First-principles data

- (NH2 + H)/Si(100)-(2×1) at one pair per dimer with all NH2 along the same edge of the row, reaction NH2* + aniline → NHPh* + NH3 (surface group's replacement), 1.18 nm² supercell: r²SCAN+rVV10 zero-point vibrational energy (ZPVE) correction to the barrier from the adsorbed state -0.09 eV, ZPE contribution to the barrier height measured from the separated reactants -0.07 eV, ZPE correction to the pre-reaction adsorption energy 0.02 eV, ΔZPE (separated reactants → separated products) -0.06 eV
- silanol-terminated SiO2(101) in the α-cristobalite structure, α_OH = 4.9 OH/nm² (single silanols only), reaction O-WF5* + AlHMe2 → O-WHF4* + AlMe2F (ligand swap with a co-reactant; following O-H* + WF6 → O-WF5* + HF; the grafted W is bonded to one O of the surface), 1.63 nm² surface cell: r²SCAN+rVV10 ZPE contribution to the surface reaction barrier E_a, referenced to the adsorbed reactant 0.00 eV, zero-point vibrational energy (ZPVE) correction to the TS energy, relative to the separated reactants 0.08 eV, ZPE correction to the adsorption energy of the unreacted adsorbed state 0.08 eV, ΔZPE of reaction (separated reactants → separated products) 0.05 eV
- (100)-oriented Si0.5Ge0.5 with a 2×1 surface whose dimer atoms each carry one H, etch step (*Si)SiH3 + *Ge-H → *Si + *Ge + SiH4(g) (SiH4 leaving, with a neighbour's H; once the site has reacted with 2 H2), at the Si initially coordinated to three H (1.48, 1.48, 1.49 Å) and one Si (2.35 Å), cleavage of its 2.35 Å bond, 1.22 nm² surface cell: r²SCAN+rVV10 (remark: one random arrangement of the alloy) zero-point correction to the activation barrier -0.07 eV
- Cl/Ge(111) at a coverage of one Cl on every top-layer Ge atom, etch step (*Ge)3GeCl + HF(g) → (*Ge)3GeF + HCl(g) (HF replacing Cl), 1.25 nm² surface cell: r²SCAN+rVV10 zero-point contribution to the activation barrier measured from the adsorbed reactant -0.08 eV, zero-point vibrational energy (ZPVE) contribution to the transition state energy relative to isolated reactants -0.05 eV, zero-point energy correction to the adsorption energy prior to reaction 0.03 eV, ΔZPE of reaction (isolated reactants to isolated products) -0.04 eV